Computed values

Formula & Space group & Case & Functional & Remark & Isotropic ¹⁰⁷Ag hyperfine coupling a [MHz] & Axial ¹⁰⁷Ag hyperfine coupling b (A∥ = a + 2b) [MHz] \\
\hline
wurtzite ZnO & P63mc & Ag on Zn's site next to Ga on Zn's site, charge +1, spin 1/2, about C1 symmetry, nucleus: Ag with 4 O at 2.08 to 2.43 Å, part of the defect and with the most spin & r²SCAN on HSE06 geometries & transition-metal guests' couplings missed their lab check; the orbital term is left out, and may be large & 51.0 & 22.7 \\